Simulation summary

Crystal, Space group, System, Theory, Result
cubic NbIrCo₄, F4̄3m, "point defect Ni_Co, 1 out of 16", DFT-LDA, density of states N(E) averaged over approximately E_F ± 0.4 eV 1.500 states/eV per atom; DOS spin polarization near E_F -40.83 %; total spin moment per cell 18.09 μB; highest spin magnetic moment among all atomic sites 1.179 μB
tetragonal La₂RuNi₃Si₄, P4̄m2, -, r2SCAN+SOC, density of states N(E) averaged over approximately E_F ± 0.4 eV 0.457 states/eV per atom
tetragonal Zr₂NiAl₈, P4/mmm, "point defect Al_Zr⁰, 33-atom simulation cell", HSE12s, density of states N(E) averaged over approximately E_F ± 0.4 eV 0.294 states/eV per atom
hexagonal NbAu₂, P6/mmm, "point defect Pb_Au, 1 out of 18", hybrid DFT (HSE06), density of states N(E) averaged over approximately E_F ± 0.4 eV 0.421 states/eV per atom
hexagonal MgTi₄InC₂, P6̄m2, "point defect Pb_Mg, 1 out of 4", BEEF-vdW, density of states N(E) averaged over approximately E_F ± 0.4 eV 0.568 states/eV per atom
rhombohedral Sc₄Ru₂PdGa, R3̄m, "point defect Cu_Ru, 1 out of 8", hybrid DFT (HSE06), density of states N(E) averaged over approximately E_F ± 0.4 eV 0.384 states/eV per atom
trigonal Ca₂Au₃Zn₆, P31m, "point defect Va_Zn⁰ (7-fold site), 33-atom simulation cell", DFT (PBEsol), density of states N(E) averaged over approximately E_F ± 0.4 eV 0.412 states/eV per atom
rhombohedral Ta₂NiAl₃, R3̄m, "point defect Ag_Ni, 1 out of 4", r2SCAN+SOC, density of states N(E) averaged over approximately E_F ± 0.4 eV 0.448 states/eV per atom